tetragonal La2Zn3Ga4Sn (space group P-4m2); r²SCAN; per-atom electron population of the occupied Ga(4s) states 1.3; occupied Ga 4s band center relative to the Fermi level -6.72 eV; per-atom electron population of the occupied Ga(4p) states 2.5; occupied Ga 4p band center relative to the Fermi level -3.16 eV; per-atom electron population of the occupied Sn(5s) states 1.2; occupied Sn 5s band center relative to the Fermi level -8.35 eV
tetragonal WCrCo2 (space group P4/mmm); r²SCAN; per-atom electron population of the occupied W(5d) states 5.0; occupied W 5d band center relative to the Fermi level -3.29 eV; per-atom electron population of the occupied Cr(3d) states 5.2; occupied Cr 3d band center relative to the Fermi level -2.18 eV; per-atom electron population of the occupied Co(3d) states 7.8; occupied Co 3d band center relative to the Fermi level -2.05 eV